Simulation summary

When an O atom (bonded to 1 In and 3 Zn at 1.90 to 2.06 Å) in a-InGaZnO (In:Ga:Zn = 1:1:4) (defect-free, quenched sample 6) is calculated with HSE06 on r2SCAN geometries (remark: such values missed their lab check; a learned potential made the glass), the quadrupole coupling C_Q of ¹⁷O is 1.91 MHz.
We ran HSE06 on r2SCAN geometries on an O atom (bonded to 2 Ga and 1 Zn; 2.20 Å from the defect) at interstitial H (charge -1; as a hydroxyl; nearest metals Ga at 2.4 Å, Zn at 2.7 Å, Ga at 2.7 Å, Ga at 3.0 Å and Zn at 3.1 Å) in amorphous Ga-Zn-O with Ga:Zn = 2:1 (remark: such values missed their lab check; a learned potential made the glass; metals trap two of the electrons) and found that its quadrupole coupling C_Q of ¹⁷O is 5.23 MHz.
We ran LAK on r2SCAN geometries on an O atom (bonded to 1 Ga and 3 Zn; 3.99 Å from the defect) at interstitial H (charge -1; as a hydroxyl; nearest metals Zn at 2.5 Å, Zn at 2.6 Å, Zn at 2.7 Å, Zn at 2.8 Å and Zn at 2.9 Å) in amorphous Ga-Zn-O with Ga:Zn = 1:5 (remark: such values missed their lab check; a learned potential made the glass; metals trap two of the electrons, and in HSE06 such forms are almost never as stable as charge +1; includes a lasting rearrangement of the glass) and found that its quadrupole coupling C_Q of ¹⁷O is -2.36 MHz.
We ran HSE06 on r2SCAN geometries on an O atom (bonded to 1 In and 2 Ga; 3.94 Å from the defect) at an O vacancy with one H 6.0 Å away (charge -1; as H on metal; the missing O was bonded to 1 In and 2 Ga; the metals nearest to the vacant site are In at 2.0 Å, Zn at 2.3 Å, Ga at 2.5 Å, Ga at 3.0 Å and In at 3.1 Å) in amorphous In-Ga-Zn oxide (In:Ga:Zn = 2:3:1) (remark: such values missed their lab check; a learned potential made the glass; it may ionize in a larger cell; metals trap two of the electrons, and in HSE06 such forms are almost never as stable as charge +1) and found that its quadrupole coupling C_Q of ¹⁷O is 5.80 MHz.
We ran r2SCAN meta-GGA on an O atom (bonded to 3 Ga; 2.90 Å from the defect) at interstitial H (charge -1; as H on metal; nearest metals Ga at 1.6 Å, Ga at 2.3 Å, Ga at 2.8 Å, Ga at 2.9 Å and Zn at 3.0 Å) in amorphous Ga-Zn oxide (Ga:Zn = 5:1) (remark: such values missed their lab check; a learned potential made the glass; usually not the lowest form at this charge) and found that its quadrupole coupling C_Q of ¹⁷O is 6.09 MHz and its field-gradient asymmetry η is 0.41.
We ran r2SCAN meta-GGA on an O atom (bonded to 1 In, 1 Ga and 1 Zn at 1.82 to 2.16 Å) in amorphous In-Ga-Zn oxide (In:Ga:Zn = 5:1:6) (defect-free, quenched sample 6) (remark: such values missed their lab check; a learned potential made the glass) and found that its quadrupole coupling C_Q of ¹⁷O is 3.10 MHz and its field-gradient asymmetry η is 0.56.
When an O atom (bonded to 3 In and 1 Zn; 3.53 Å from the defect) at an O vacancy holding two H (charge 0; as two H on metals; the missing O was bonded to 2 In and 1 Ga; nearest metals In at 1.8 Å, In at 2.1 Å, Ga at 2.9 Å, In at 3.2 Å and In at 3.5 Å) in a-InGaZnO (In:Ga:Zn = 10:1:1) is calculated with LAK on r2SCAN geometries (remark: such values missed their lab check; a learned potential made the glass), the quadrupole coupling C_Q of ¹⁷O is -4.50 MHz.
We ran LAK on r2SCAN geometries on an O atom (bonded to 1 In and 2 Ga; 2.78 Å from the defect) at an O vacancy holding two H (charge +2; as one H on metal and a hydroxyl; the missing O was bonded to 2 In and 1 Ga; nearest metals In at 2.0 Å, In at 2.1 Å, Ga at 2.8 Å, Ga at 3.0 Å and Ga at 3.4 Å) in a-InGaZnO (In:Ga:Zn = 3:2:1) (remark: such values missed their lab check; a learned potential made the glass) and found that its quadrupole coupling C_Q of ¹⁷O is 4.78 MHz.